| Crystal | Space group | Case | Theory | Result |
|---|---|---|---|---|
| YPdIn | #189 | - | hybrid DFT (HSE06) | lowest optical phonon frequency at Γ (imaginary shown as negative) 80.75 1/cm |
| LiIrSe2 | #166 | - | DFT-PBEsol | lowest optical phonon frequency at Γ (imaginary shown as negative) 103.0 1/cm |
| InAl4N2As3 | R3m | on the lattice of InAl4N2P3 | DFT (r2SCAN) | lowest optical phonon frequency at Γ (imaginary shown as negative) 40.11 1/cm |
| B2NP | #156 | - | MACE-MPA-0 (machine-learned potential) | lowest optical phonon frequency at Γ (imaginary shown as negative) 270.1 1/cm |
| HPbSeCl | #12 | - | r²SCAN+rVV10 | lowest optical phonon frequency at Γ (imaginary shown as negative) 31.05 1/cm |
| LaCu2Ga3 | #191 | +1.6% biaxial strain in the (10-10) plane, other dimensions held | PET-OMat-S (machine-learned potential) | lowest optical phonon frequency at Γ (imaginary shown as negative) 65.96 1/cm |
| In5GaP4Sb2 | #21 | - | SG4 | lowest optical phonon frequency at Γ (imaginary shown as negative) 39.08 1/cm |
| RbAg2RhF6 | R-3 | - | SevenNet-l3i5 (machine-learned potential) | lowest optical phonon frequency at Γ (imaginary shown as negative) 34.85 1/cm |
| AgYS2 | #141 | - | DFT-PBEsol | lowest optical phonon frequency at Γ (imaginary shown as negative) -46.89 1/cm; average electronic part of the relative permittivity 8.520; long-wavelength refractive index n_∞ averaged over polarisation directions 2.919; double refraction (n_e − n_o) -0.230 |
| Cd3Zn2STe4 | Cm | -2.4% biaxial strain in the (010) plane | DFT (r2SCAN) | lowest optical phonon frequency at Γ (imaginary shown as negative) 30.99 1/cm |
| MgZr3N | Pmmm | at 12 GPa | DFT-PBEsol | lowest optical phonon frequency at Γ (imaginary shown as negative) 138.1 1/cm |
| HfTi2AlB | #123 | - | hybrid DFT (HSE06) | lowest optical phonon frequency at Γ (imaginary shown as negative) 168.0 1/cm |
| Fr4ZnSb2 | #166 | - | DFT-PBEsol | lowest optical phonon frequency at Γ (imaginary shown as negative) 18.86 1/cm |
| Y6AlGaN2 | #225 | +4.5% shear strain between [110] and [001] | DFT (r2SCAN) | lowest optical phonon frequency at Γ (imaginary shown as negative) 42.81 1/cm |
| Hf2TaN3 | #71 | - | DFT-PBEsol | lowest optical phonon frequency at Γ (imaginary shown as negative) 84.30 1/cm |
| TiNbMoCu | #216 | +1% biaxial strain in the (001) plane | hybrid DFT (HSE06) | lowest optical phonon frequency at Γ (imaginary shown as negative) 171.1 1/cm |